Simulation summary

DFT-HSE06 gives Zr2AgIn (space group P4/mmm) a min. optical phonon freq. at Γ (imag. as negative) of 94.27 cm⁻¹.
LAK predicts that Ag2Ga2S3Te (space group P3m1) has an electronic density of states near the Fermi level (within about 0.2 eV) of 0.270 states/eV per atom.
DFT-HSE06 predicts that intermetallic Au3In4 (space group R-3m) has an electronic density of states near the Fermi level (within about 0.2 eV) of 0.308 states/eV per atom.
MACE-MPA-0 (machine-learned potential) predicts that BaMg2Cu2 (space group I4/mmm) has a Hill shear modulus of 17.36 GPa, a Hill-averaged Young's modulus of 44.71 GPa, a C11 of 49.47 GPa, a C12 of 24.00 GPa, a C13 of 28.63 GPa and a C33 of 56.67 GPa.
DFT-HSE06 predicts that Pb3HgSTe3 (space group R3m) has a calculated density of 8.350 g/cm3, an average nearest-neighbor distance ⟨dNN⟩ of 3.085 angstrom, a unit cell dimension a of 4.442 angstrom, a lattice constant c of 43.19 angstrom and a mean bond length between the Hg site and its 6 nearest neighbours of 3.064 angstrom.
DD-RSH-CAM gives MgZn5S3Se3 (space group P3m1) (ε_biax = -1.2% in the (0001) plane) a calculated min. direct gap of 3.417 eV.
LAK gives HfTi2FeOs2Al6 (space group Imm2) (remark: doubtful) an effective mass of electrons of 0.38 mₑ.
DFT-r2SCAN gives PbS2 (space group Pnnm) a cell volume per atom of 28.1 A^3/atom.
DFT-HSE06 predicts that B2NP (space group R3m) (+0.75% biaxial strain in the (0001) plane) has a calculated min. direct gap of 2.295 eV, a strain-induced change in total energy of 1.682 meV atom⁻¹ and an avg. in-plane stress (+ = tension) of 4.092 GPa.
HSE06+D3(BJ) gives ordered Zr0.5Ti0.5Te2 (space group P2/m) (ε_biax = -1.2% in the (100) plane) a strain-induced change in total energy of 2.855 meV atom⁻¹ and an avg. in-plane stress (+ = tension) of -1.462 GPa.
DFT-PBEsol predicts that intermetallic WRu2Co (space group P4/mmm) has an electrical resistivity at 300 K of 12.0 micro-ohm cm.
r²SCAN+SOC predicts that ordered Rb0.5K1.5TlI3 (space group C2) has a calculated band gap Eg of 3.19 eV.
BEEF-vdW gives HfPb2GeO8 (space group Imm2) a cell volume per atom of 13.0 A^3/atom.
SCAN gives ordered Mg0.5Cd0.25Zn0.25Te (space group P-4m2) (ε_biax = +1% in the (110) plane) a calculated min. direct gap of 1.793 eV.
HISS+SOC predicts that CaAl2SeTe3 (space group P1) (remark: doubtful: the cells may differ in a second way, such as a distortion that only some of them made, so their differences needn't come from the stated change) has a calculated min. direct gap of 3.728 eV.
DFT-r2SCAN predicts that wurtzite CdTe (space group P63mc) has a unit cell dimension a of 4.632 angstrom, a lattice constant c of 7.596 angstrom, a calculated density of 5.649 g/cm3, an average nearest-neighbor distance ⟨dNN⟩ of 2.839 angstrom and a mean bond length at the Cd site for 4-fold coordination of 2.840 angstrom. In experiments on CdTe (P63mc), a = 4.57, c = 7.47 Å (hexagonal) and the density is 5.9 g/cm³ (wurtzite, 300 K).